Computed values

AlB₄N₅ [I4̄m2, tetragonal] (-2.25% (001) biaxial strain, out-of-plane dimension fixed) was studied in GGA-PBEsol (remark: without LO-TO splitting), where its ω_max(Γ) equals 1241 cm-1. Within RPA@r2SCAN, cobalt cyanamide (CoCN₂) [P6₃/mmc, hexagonal] is found to have an E_f of 0.38 eV/atom. Cr₂VSiC₄ [P3m1, trigonal] was studied in TPSS, where its volume per atom equals 10.5 A^3/atom. Within GGA-PBEsol, CuNiBi2In8 [I4/mmm] is found to have a volume per atom of 25.3 A^3/atom.